First-principles data

* AlFe6Y12 (Im-3): DFT-r2SCAN mean Bader basin volume V_Bader of Y 20.9 Å3, mean Bader basin volume V_Bader of Fe 27.9 Å3, mean Bader basin volume V_Bader of Al 45.3 Å3
* Sn2SiSe4 (Cm): r2SCAN+rVV10 electron density-of-states effective mass 0.94 m₀, effective density of states at the conduction band edge at room temperature 2.3e+19 per cm³, splitting between the lowest and second-lowest conduction bands 0.40 eV, effective mass of holes 0.23 m₀, effective hole mass for density of states calculations 0.50 m₀, hole effective density of states (Nv) at room temperature 8.8e+18 per cm³
* Ni12Co5Y2 (R-3m): DFT-r2SCAN 4d-projected local density of states at the Fermi level per eV per yttrium atom 0.31, 3d-projected local density of states at the Fermi level per eV per cobalt atom 0.82, 3d-projected local density of states at the Fermi level per eV per nickel atom 0.81
* GaCaLiP2 (C2/m): DFT-r2SCAN Ga–P nearest-neighbor distance 2.40 Å, Li–P nearest-neighbor distance 2.48 Å, Ca–P nearest-neighbor distance 2.86 Å
* Lu2KF7 (Cmmm): DFT-r2SCAN bandgap (r2SCAN, SOC not included) 6.61 eV
* AlZn5 (P4/mmm): DFT-r2SCAN Re(ε) at 633 nm -33, optical dielectric constant (imaginary part, 633 nm) 7.7
* Ba2P7Br (P21/m): r2SCAN+rVV10 C46 -3.5 GPa
* C14H9BrN2O2 (P21): r2SCAN+rVV10 V/N 10.5 A^3/atom
* CuCoBa2N (P4/mmm): DFT-r2SCAN ωp 3.15 eV, rms electron group velocity at EF 4.42 ×10⁵ m/s, ρ0 × λ 23.9 ×10⁻¹⁶ Ω m², lowest plasma frequency ωp 2.85 eV, maximum plasma energy ħω_p 3.30 eV, electrical resistivity times electron mean free path (ρ·λ) for transport along the best axis 21.9 ×10⁻¹⁶ Ω m²
* PbAgCl3 (Cm): r2SCAN+rVV10 normalized first moment of the occupied Cl 3p projected density of states about the VBM -2.71 eV
* C4H6AgN3 (I-42d): r2SCAN with spin–orbit coupling r2SCAN gap with SOC 3.15 eV
* K4As2O5 (Cm): DFT-r2SCAN mean Bader basin volume V_Bader of K 20.2 Å3, mean Bader basin volume V_Bader of As 21.8 Å3, mean Bader basin volume V_Bader of O 17.6 Å3